Formula; System; Method; Remark; Infrared intensity (per cell, field normal to the surface) [km/mol]
Ru(0001) surface with a (2×2) overlayer of O in hcp hollows at 0.25 ML coverage; "band of the rock of CH3 bonded to Si (mixed with the antisymmetric Si-C stretch of CH3 bonded to Si; the 2nd highest in wavenumber of 3 such; 2 modes per cell) at the reacting site after the step SiMe3(NMe2) → SiMe3* + NMe2*, 1.0 nm² surface cell"; PBEsol; "not checked against measurements; the product may have lower forms"; 0.2
α-cristobalite SiO2(101) with 2.4 OSiMe3 and 2.4 OH per nm²; band of the umbrella of CH3 bonded to Si (3 modes per cell) at the reacting site before the step O-H* + HfCl4 → O-HfCl3* + HCl, 1.6 nm² cell; r²SCAN+rVV10; "not checked against measurements; one of several forms of this termination"; 1.7